crystal; case; method; remark; mean energy of the minority-spin Ce f level in the conduction band (above the valence band edge) [eV]; bottom of the minority-spin Ce f level in the conduction band (above the valence band edge) [eV]; top of the minority-spin Ce f level in the conduction band (above the valence band edge) [eV]; filling of the minority-spin Ce f level in the conduction band [%]; share on Ce of the minority-spin Ce f level in the conduction band [%]
Pmc21 MgZnO2 doped with 2.6×10^21 cm^-3 Ce on Mg sites (12.5% substitution); ordered-alloy model without spin-orbit coupling, periodic arrangement of neutral dopant atoms, undoped bulk r2SCAN cell dimensions; TASK on r2SCAN geometries; not checked against measurements; 6.69; 5.88; 8.61; 0.0; 82